Calculated properties

gaseous CuC5F6HN2 in the saturated vapor over solid Cu3(C5HF6N2)3 (C5HF6N2 has SMILES FC(F)(F)c1cc(C(F)(F)F)[n-]n1), molecular solid, space group: P-1, formula units per primitive cell: 2 | rev-vdW-DF2 (remark: this method missed its lab check on differences between like compounds; melting and decomposition are ignored; this method overstates metal-organics' vapor pressures, on average over tenfold; a very soft mode may overstate the entropy and pressure; this functional's sublimation energies depend on the pseudopotentials) | y_i at T_sat(1 Torr) 1.5e-20